near-interface N dangling bond back-bonded to two Si and one Al for Si3N4 on polar Al0.25Ga0.75N faces, 1.2 Å into the amorphous Si3N4 from interface 1, the metal face, (0001), of Al0.25Ga0.75N against Si3N4, total charge 0, reaction: N-H + H′2 → N-H′ + HH′; r²SCAN+rVV10 (remark: one path at one site in one model; an end point may not be fully relaxed; the path dips below its end; not checked against measurements); energy of the final state relative to the neutral passivated site alone and H2 in the gas 1.11 eV